Sn2P2Se6 (P21/c), (001) surface, ending in Se over Sn by r2SCAN+rVV10 => tensile surface stress averaged over directions 0.3 N/m
YbTl(111) surface (Pm-3m), terminated by half a layer of Tl, with Yb beneath by r²SCAN => tensile surface stress averaged over directions 1.0 N/m
cubic NiP2 (Pa-3), (111) surface, ending in 3 P over P by r²SCAN => tensile surface stress averaged over directions 1.9 N/m
Y₃Ni₂Ge₃(010) surface (Cmcm), terminated by 2 Y, with 2 Ge beneath by r²SCAN => tensile surface stress averaged over directions 1.6 N/m
Ag₄P₂S₇(001) surface (C2/c), Ag-terminated, with S beneath by r²SCAN => tensile surface stress averaged over directions -0.3 N/m
TlSe-type In₀.₅Ga₀.₅Se(101) surface, Se-terminated, with InGa beneath by r2SCAN+rVV10 => tensile surface stress averaged over directions -0.3 N/m
Tl₂Cu₂Hf₃Se₈(20-1) surface (C2/m), Tl-terminated, with Se beneath by r2SCAN+rVV10 => tensile surface stress averaged over directions -0.1 N/m
Mn₂Au(101) surface (I4/mmm), Mn-terminated, with Au beneath by r²SCAN => tensile surface stress averaged over directions 1.2 N/m
TmCuSn (P63/mmc), (21-30) surface, ending in half a plane of Tm over CuSn by r²SCAN => tensile surface stress averaged over directions 0.8 N/m
TiSn₂O₆(100) surface (P4₂/mnm), terminated by 3 O, with TiSn₂ beneath by r²SCAN => tensile surface stress averaged over directions 1.1 N/m
ScCo(110) surface (Pm-3m), ScCo-terminated, with ScCo beneath by r²SCAN => tensile surface stress averaged over directions 0.8 N/m
Cu₂GeSe₃ (copper germanium selenide) (Cc), (010) surface plane, CuGeSe₂-terminated, with Cu₂Se₂ beneath by r²SCAN => tensile surface stress averaged over directions 0.8 N/m
VS3 (P21/m), (001) surface, ending in 2 S over V by r2SCAN+rVV10 => tensile surface stress averaged over directions 0.0 N/m
K₄Ru₂OCl₁₀ (tetrapotassium decachloro-μ-oxodiruthenate) (I4/mmm), (103) surface plane, terminated by half a layer of KO, with 2 Cl beneath by r2SCAN+rVV10 => tensile surface stress averaged over directions 0.2 N/m
scheelite-type yttrium vanadate(101) surface, Y-terminated, with O beneath by r²SCAN => tensile surface stress averaged over directions -0.1 N/m
AgRuO3 (R-3), (0001) surface, ending in Ag over 3 O by r²SCAN => tensile surface stress averaged over directions -1.2 N/m